Computed values

Formula  Symmetry  System  Method  Remark  Result
Be5Zr  P6/mmm  -  r2SCAN  -  density of states within about 0.2 eV of the Fermi level 0.262 states/eV per atom; shear modulus (Hill average) 116.1 GPa; Young's modulus (Hill average) 268.0 GPa; elastic constant C11 249.2 GPa; elastic constant C12 89.42 GPa; elastic constant C13 51.73 GPa
TaMoSi  Fmmm  -  r2SCAN  -  density of states within about 0.2 eV of the Fermi level 0.752 states/eV per atom; Drude plasma energy (mean over directions) 3.896 eV; resistivity times mean free path, ρλ (mean over directions) 11.27 10⁻¹⁶ Ω m²
ordered CaAuAs₀.₂₅P₀.₇₅  Fmm2  -  PBEsol  -  bulk modulus 76 GPa
ScTaN2O  Ima2  -  SevenNet-0 (machine-learned potential)  doubtful  shear modulus (Hill average) 84.64 GPa; Young's modulus (Hill average) 225.2 GPa; Poisson's ratio (Hill average) 0.330; longitudinal speed of sound in a polycrystal 6.649 km/s; transverse speed of sound in a polycrystal 3.346 km/s; elastic Debye temperature 489.9 K
TiNbPd₄  Pmmm  -  r2SCAN  -  density of states within about 0.2 eV of the Fermi level 0.680 states/eV per atom; Drude plasma energy (mean over directions) 4.768 eV; resistivity times mean free path, ρλ (mean over directions) 10.20 10⁻¹⁶ Ω m²
ordered GaP₀.₇₅As₀.₂₅  R-3m  in the In₄P₃As lattice  HSE06  -  lowest optical phonon at the zone centre (negative if imaginary) -122.6 cm⁻¹
RbMgAsBr₅Cl  P1  -  HSE06  -  highest zone-centre vibration of the computed cell 283.1 cm⁻¹; energy of mixing from RbMgAsCl6 and RbMgAsBr6 in the P312 structure -0.194 meV/atom
Na₂TlInBr₄  P2/m  -1.5% [100] uniaxial strain  PBEsol  without LO-TO splitting  highest zone-center phonon frequency 152 cm⁻¹
ordered Al₁.₅Ga₀.₅SbBi  Fmm2  -1% [010] uniaxial strain  HSE06  -  computed smallest direct gap 0.747 eV; energy relative to the unstrained cell 0.764 meV/atom; uniaxial stress, positive in tension -0.804 GPa
BeZn₃At₈  C2  -  HSE06+D3  -  volume 42.3 Å³ per atom
ordered Cd₀.₂₅Hg₀.₂₅Zn₀.₅Se₀.₇₅Te₀.₂₅  P1  -  PET-MAD-S 1.6 (machine-learned potential)  -  formation energy -0.63 eV per atom
Zr₃ON  R-3  -  r2SCAN  -  density 6.992 g/cm³; mean distance to the nearest neighbour 2.251 Å; lattice constant a 5.641 Å; lattice constant c 15.70 Å; mean distance from the O site to its 6 nearest neighbours 2.307 Å